At the r2SCAN level, VMnIrNi (#47) (ε_[100] = +2%, uniaxial) (remark: doubtful) shows an average DOS within approximately ±0.2 eV of the Fermi level of 0.764 states/eV per atom, an average v$_{F}$ of 3.227 10⁵ m/s, a DOS spin polarization near E$_{F}$ of -42.44 %, a largest on-site spin moment of 3.442 Bohr magnetons, a strain energy E$_{s}$ of 2.482 meV per atom and a σ (uniaxial, tension positive) of 3.075 GPa.
According to r2SCAN, VNi$_{2}$Zn (#123) has an in-plane ρ$_{0}$ × λ (⊥ c) of 9.071 10⁻¹⁶ Ω m² and a ρλ along the c-axis of 8.821 10⁻¹⁶ Ω m².
At the PBEsol level, CaZn2Sn (Fm-3m) shows an enthalpy of formation of -0.23 eV atom⁻¹.
According to PBEsol, CdSe (#136) (strained +1.2% in shear between [110] and [001]) has a lowest zone-centre optic mode frequency (negative when imaginary) of 12.67 cm⁻¹.
At the HSE06 level, Hf$_{2}$CuIn (#123) shows a volume of 19.3 Å3/atom.
At the PET-OMAD-S (machine-learned potential) level, In$_{2}$Ga$_{2}$P$_{3}$As (#115) shows a lowest zone-centre optic mode frequency (negative when imaginary) of 48.04 cm⁻¹.
According to AM05, MgZnAl (#216) has an enthalpy of formation of 0.06 eV atom⁻¹.
Experimentally, unstrained CdS (zincblende, F-43m) has a band gap of 2.4 eV (300 K, direct). At the DD-r2SCANH level, zinc-blende CdS (F-43m) (-0.75% uniaxial strain along [111]) shows a computed bandgap energy of 2.42 eV.
According to LDA, In$_{2}$GaAlSb$_{2}$As$_{2}$ (#1) (remark: doubtful: it includes the strain energy of another functional's geometry) has an enthalpy of formation of -0.19 eV atom⁻¹.
According to HISS+SOC, B$_{5}$N$_{4}$P (#44) has a computed bandgap energy of 1.93 eV.
According to r2SCAN, Al$_{4}$N$_{3}$P (#215) has a volume of 12.6 Å3/atom.
According to rev-vdW-DF2, NbMo2Al9 (Fmmm) has an enthalpy of formation of -0.32 eV atom⁻¹.
According to evGW0@r2SCAN, ScZn$_{3}$InO$_{6}$ (#160) (at 4 GPa) has a computed minimum direct band gap of 3.398 eV.
At the LDA level, AuGaSe2 (P42/m) shows an enthalpy of formation of -0.26 eV atom⁻¹.
At the PBEsol level, Cs$_{4}$Pt$_{2}$S$_{2}$TeSe (#8) (at 4 GPa) shows a computed bandgap energy of 0.97 eV.
According to PET-MAD-S 1.6 (machine-learned potential), Mo$_{3}$Si$_{2}$ (#127) has a volume of 14.2 Å3/atom.
At the r2SCAN level, RbLiTeO4 (I-4) shows an electron band mass of 0.69 mₑ.
At the r2SCAN level, ZrPtCoAl (F-43m) (remark: not the ground state) shows an average DOS within approximately ±0.2 eV of the Fermi level of 0.210 states/eV per atom, an average v$_{F}$ of 4.293 10⁵ m/s, a DOS spin polarization near E$_{F}$ of 61.81 % and a largest on-site spin moment of 1.753 Bohr magnetons.
According to HSE06, Sr3BeN2O (P4/mmm) has an electron band mass of 0.32 mₑ.
At the r2SCAN+rVV10 level, Li$_{2}$RuBr$_{6}$ (#148) shows a magnetic moment of 0.22 μ_B/atom.
At the r2SCAN level, Nb$_{4}$AuZnC$_{2}$ (#187) shows an average DOS within approximately ±0.2 eV of the Fermi level of 0.509 states/eV per atom.
At the r2SCAN+SOC level, MoWGe$_{4}$ (#65) shows an average DOS within approximately ±0.4 eV of the Fermi level of 0.216 states/eV per atom and an energy of mixing ΔE$_{mix}$ (reference states: WGe$_{2}$ and MoGe$_{2}$, both in space group I4/mmm) of -2.031 meV per atom.
At the PBEsol level, Mg$_{2}$La$_{2}$Cu$_{2}$Si$_{3}$Ge (#5) shows a lowest zone-centre optic mode frequency (negative when imaginary) of 80.90 cm⁻¹.
According to MGGAC, Ba$_{2}$Ni$_{2}$In (#166) has a computed bandgap energy of 0.00 eV.